| crystal | case | functional | remark | Zn 2p3/2 relative binding energy (substrate line set to zero) [eV] |
|---|---|---|---|---|
| hydroxylated wurtzite ZnO(0001), with 5.6 bridging OH per nm² | surface Zn atom (bonded to 3 O, and to F of the adsorbate; 1.4 Å below the adsorbate-free surface's top heavy atom) beside reacted ClF3 (split into ClF2 (on O and Zn) and F (on Zn)), coverage 0.92 per nm² | PBEsol ΔSCF on r2SCAN+rVV10 geometries | its lab check passed, but had no case like this; the slab has an unscreened polarization field; the slab's own field lowers the top's lines by roughly 0.2 eV against the substrate's; other products may be lower | 0.30 |